DFT results

compound  system  theory  remark  result
gas-phase dissociative ionization e⁻ + HiPr-amd → CH3CHNC(CH3)NHCH(CH3)2 + CH3⁺ + 2 e⁻  parent molecule: N,N'-diisopropylacetamidine  PBE0-D3(BJ)//ωB97X-D3(BJ)  -  thermodynamic threshold (T = 0 K) 12.99 eV
amorphous In-Ga-Zn-O (In:Ga:Zn = 1:1:4)  O atom (bonded to 1 In, 1 Ga and 1 Zn; to 1 In, 1 Ga and 2 Zn without the defect; 2.60 Å from the defect) at interstitial H (charge -1; as a hydroxyl; nearest metals Zn at 2.2 Å, Zn at 2.4 Å, Zn at 2.4 Å, Ga at 2.6 Å and In at 2.9 Å)  r²SCAN  such values missed their lab check; a learned potential made the glass; it may ionize in a larger cell; metals trap two of the electrons, and in HSE06 such forms are almost never as stable as charge +1  ¹⁷O quadrupolar coupling constant C_Q 4.45 MHz; electric field gradient asymmetry parameter 0.34
clean Ir(111)  C atom (in CH3Zn; bonded to 3 H and Zn) of reacted ZnMe2 (split into CH3Zn (on Ir) and CH3 (on Ir)), at a coverage of 0.98/nm²  r2SCAN on r2SCAN+rVV10 geometries  other products may be lower; a charge-transfer final state, so the main line may lie higher  Bader charge on core-ionised C, counting the hole's positive charge -1.17 e; gain in QTAIM electron population of the adsorbate due to the core hole (exaggerates the charge transfer) 0.59
interstitial O in amorphous In-Ga-Zn oxide (In:Ga:Zn = 2:1:1)  at a site where it rests at charge 0 as a peroxide ion, with O bonded to Ga at 2.01 Å, In at 2.18 Å, and O bonded to In at 2.20 Å, In at 2.21 Å, In at 2.60 Å  r²SCAN  a learned potential made the glass; not checked against measurements, and a related check on crystals missed; a single hole may be bound too weakly; one site in one model  effective U of the defect -0.32 eV
amorphous In-Ga-Zn-O (In:Ga:Zn = 2:3:1)  Zn atom (bonded to 4 O; 2.28 Å from the defect) at interstitial H (charge -1; as H on metal; nearest metals Zn at 1.6 Å, Ga at 1.9 Å, Zn at 2.3 Å, Ga at 2.8 Å and Ga at 3.0 Å)  LAK on r2SCAN geometries  such values missed their lab check; a learned potential made the glass; usually not the lowest form at this charge  ⁶⁷Zn quadrupole coupling C_Q (eQV_zz/h) 26.9 MHz
amorphous In-Zn oxide (In:Zn = 1:3)  In atom (with a share of the trapped electrons; neighbours O at 2.13, 2.15, 2.27 and 2.35 Å; nearest metal Zn at 2.70 Å; 6.16 Å from the defect) at interstitial H (charge -1; as a hydroxyl; nearest metals Zn at 2.4 Å, In at 2.5 Å, Zn at 2.6 Å, In at 2.6 Å and Zn at 2.8 Å)  r²SCAN  a learned potential made the glass; metals trap two of the electrons, and in HSE06 such forms are almost never as stable as charge +1; includes a lasting rearrangement of the glass  Δn_s in the atomic sphere relative to the same atom without the defect 0.10
adsorbed layer of H atoms on Si-terminated NiSi2(111)  surface cell area 1.15 nm²  rev-vdW-DF2  -  Φ at 7.8 adsorbates per nm² 4.84 eV; mean atoms-in-molecules (Bader) net charge per adsorbate at 7.8 per square nanometre -0.60 e; Φ at 10.4 adsorbates per nm² 4.62 eV; mean atoms-in-molecules (Bader) net charge per adsorbate at 10.4 per square nanometre -0.52 e; Φ at 13.0 adsorbates per nm² 4.55 eV; mean atoms-in-molecules (Bader) net charge per adsorbate at 13.0 per square nanometre -0.52 e
gas-phase reaction SbH2(NCO) → SbH + HNCO  -  r2SCAN-D4//PBE0-D3(BJ)  not checked against measurements  molar enthalpy of reaction, Δ_rH_m, at 298 K 103.1 kJ mol⁻¹
clean Ru(0001)  reaction MeSH → CH3S* + H* (MeSH = methanethiol), 1.01 nm² supercell  optB88-vdW//r2SCAN+rVV10  r2SCAN+rVV10 missed its lab check on barriers  barrier height measured from the adsorbed state 0.22 eV; apparent barrier (transition state vs. separated reactants) -1.25 eV
additional Ru atom in BPSG containing three B and two P atoms for every 14 Si atoms  E_F at midgap  DD-PBE0 on r2SCAN geometries  not checked against measurements; the glass is a bond-switching model  stable charge state q 1 e
a free-standing (001) film of 6 cation layers cut from polar orthorhombic (Pca21) HfO2  polar axis c, 1×2 cell, with 3 × (OH⁻ added on the positive face and H⁺ added on the negative face) per 52 Å² cell  r2SCAN+rVV10  not checked against measurements  mean cation q_Bader (cation layer 1 from the +P face) 2.63 e; mean cation q_Bader (cation layer 2 from the +P face) 2.66 e; mean cation q_Bader (cation layer 3 from the +P face) 2.66 e; mean cation q_Bader (cation layer 4 from the +P face) 2.66 e; mean cation q_Bader (cation layer 5 from the +P face) 2.65 e; mean cation q_Bader (cation layer 6 from the +P face) 2.63 e
gas-phase reaction BiCl3 + H2O → BiCl2(OH) + HCl  -  transition-state theory on ωB97M-V//PBE0-D3(BJ)  not checked against measurements; the saddle lies below the separated products; the barrier from the reactants' complex may be much higher  log10 k_eff (s⁻¹) per molecule at 100 Pa co-reactant pressure and 200 °C -1.4; log10 k_eff (s⁻¹) per molecule at 100 Pa co-reactant pressure and 300 °C -0.6; log10 k_eff (s⁻¹) per molecule at 100 Pa co-reactant pressure and 400 °C -0.1